| Formula | Space group | System | Method | Remark | Quadrupole coupling eQVzz/h of ⁶³Cu [MHz] |
|---|---|---|---|---|---|
| diamond-cubic Ge | Fd-3m | Cu on Ge's site, at the measured lattice, charge 0, spin 1/2, about Cs symmetry, nucleus: Cu with 4 Ge at 2.30 to 2.38 Å, part of the defect and with the most spin | PBEsol on HSE06 geometries | not checked against measurements; probably depends on the cell's size; sensitive to the k-mesh; rough, as it's sensitive to the k-mesh | 27.7 |